First-principles data

r2SCAN+rVV10 gives K2S3 (Cmc21) a modulus of rigidity (G) of 12.2 GPa, a tensile modulus of 30.9 GPa, a ν of 0.26, a density ρ of 2.20 g/cc, an incompressibility K of 21.2 GPa and a universal elastic anisotropy index of 0.33. Experimentally, it has a density of 2.146 g/cm³ (X-ray density).